K$_3$WO$_4$F (P$\bar{4}$3m, no. 215); r2SCAN meta-GGA; conduction-band effective mass: 0.63 m0
Rb$_2$CaMgSb$_2$ (P$\bar{4}$m2, no. 115), -1% [001] uniaxial strain; DFT (PBEsol); volume per atom: 36.1 Å³/atom
MnSn4 (Fmmm); PBEsol+SOC; magnetic moment per atom: 0.00 Bohr magnetons per atom
Ag$_7$Cu (Fm$\bar{3}$m, no. 225); DFT (PBEsol); formation enthalpy: 0.04 eV per atom
WSn$_2$S$_6$ (C2/m, no. 12); r²SCAN+rVV10; density of states within about 0.2 eV of the Fermi energy: 0.474 states/eV per atom
GaAl$_5$P$_5$As (P3m1, no. 156), -1.2% (0001) biaxial strain; PET-OMAD-S (machine-learned potential); volume per atom: 20.4 Å³/atom
Pt$_3$HgIn$_2$ (P4/mmm, no. 123), +4.5% (001) biaxial strain; r2SCAN meta-GGA; volume per atom: 17.8 Å³/atom
ordered Ga$_{0.625}$Al$_{0.375}$As (R3m, no. 160), -1% [11$\bar{2}$0] uniaxial strain; r2SCAN meta-GGA; c-axis lattice parameter: 78.68 Å; ρ$_{calc}$: 4.710 g cm⁻³; mean nearest-neighbor separation: 2.447 Å; min. As–1NN distance: 2.444 Å; maximum first-shell bond length around arsenic: 2.459 Å; mean transverse normal strain: 0.226 %
Cd$_5$SnS$_5$Se (P3m1, no. 156), keeping the Pb$_5$SnS$_5$Se lattice; HSE12; calculated VBM–CBM gap: 1.12 eV
In$_3$Ga$_3$AsP$_5$ (Pm, no. 6); HSEsol; calculated VBM–CBM gap: 1.64 eV
LiAgCrO$_4$ (I$\bar{4}$, no. 82), +1.2% [001] uniaxial strain; HSE06 hybrid DFT; mean transverse normal strain: -0.541 %
LaTiO$_3$ (P3m1, no. 156); SevenNet-0 (machine-learned potential); formation enthalpy: -2.93 eV per atom